When Mg₂Ag₅In in Pbam is calculated with r2SCAN, the mean Bader basin volume (Mg) is 6.3 Å³, the mean Bader basin volume (Ag) is 22.2 Å³ and the mean Bader basin volume (In) is 21.9 Å³.
We ran r2SCAN on RbScAs₂O₇ in P2₁/c and found that its mean Bader basin volume (Rb) is 27.1 Å³, its mean Bader basin volume (Sc) is 8.4 Å³, its mean Bader basin volume (As) is 7.9 Å³ and its mean Bader basin volume (O) is 17.1 Å³.
We ran r2SCAN on La₂CoRuGe₂ in P4̄m2 and found that its states at the Fermi level per eV per atom of its element (La 5d) is 0.65, its states at the Fermi level per eV per atom of its element (La 4f) is 0.058, its states at the Fermi level per eV per atom of its element (Co 3d) is 0.28, its states at the Fermi level per eV per atom of its element (Ru 4d) is 0.44, its states at the Fermi level per eV per atom of its element (Ge 4s) is 0.007 and its states at the Fermi level per eV per atom of its element (Ge 4p) is 0.24.
When KBa₂TcO₆ in P2₁/c is calculated with r2SCAN, the hole mass (along b) is 3.8 m_e, the hole mass (at 10° from a) is 9.3 m_e and the hole mass (at 10° from the normal to the ab plane) is 19 m_e.